Calculated properties

- Ti₂Co₄SnSi (space group R3̄m): PBE μ_0H_a (self-consistent PBE) 1.1 T, hardness parameter √(K/(μ_0M_s²)) in self-consistent PBE 1.12, ideal maximum energy product (BH)_max calculated self-consistently with PBE 41 kJ/m³, PBE magnetic polarization μ_0M 0.45 T
- MnTcO₃ (space group R3̄): PBE μ_0H_a (self-consistent PBE) 11.5 T, hardness parameter √(K/(μ_0M_s²)) in self-consistent PBE 3.74, ideal maximum energy product (BH)_max calculated self-consistently with PBE 34 kJ/m³, PBE magnetic polarization μ_0M 0.41 T